Q: What does HSE06 hybrid DFT give for Hf on Zr's site next to La on Zr's site in monoclinic ZrO2 (P21/c) (charge 0, spin 1/2, about C1 symmetry, nucleus: Zr with 7 O at 2.03 to 2.33 Å, 3.9 Å from the atom with the most spin) (remark: a lower, rearranged state exists; the isotropic part lacks core polarization)?
A: The axial ⁹¹Zr hyperfine coupling b (A∥ = a + 2b) is -3.45 MHz.

Q: What does ωB97X-D3(BJ) give for the gas-phase formation of WO(CH₃)₃F and Al(CH₃)₂F from WO(CH₃)₂F₂ and Al(CH₃)₃ via ligand exchange?
A: The transition-state entropy at 298 K and 1 bar (relative to the separated reactants, singlet path, step 2 of 2) is -195.6 J/(mol K) and the zero-point contribution to the transition-state enthalpy (relative to the separated reactants, singlet path, step 2 of 2) is 11.4 kJ/mol.